Simulation summary

DFT-r2SCAN predicts that ScAgAuGa (space group F-43m, no. 216) has a reflectance (450 nm) of 47 %, a reflectance (550 nm) of 60 %, a reflectance (633 nm) of 71 % and a reflectance (650 nm) of 72 %.

DFT-r2SCAN gives PrNi₅ (space group P6/mmm, no. 191) an interband ε2 (0.5 eV) of 78, an interband ε2 (0.75 eV) of 51, an interband ε2 (1 eV) of 45, an interband ε2 (1.25 eV) of 36, an interband ε2 (1.5 eV) of 30 and an interband ε2 (2 eV) of 24.

DFT-r2SCAN predicts that Ni₁₀Ga₆B (space group P-31m, no. 162) has a resistivity times mean free path along worst axis of 15.5 ×10⁻¹⁶ Ω m².

DFT-r2SCAN predicts that Nb₂V₃B₆ (space group Cmmm, no. 65) has a colour CIELAB (L*) of 77, a colour CIELAB (a*) of 0.00, a colour CIELAB (b*) of 3 and a colour CIELAB (C*) of 3.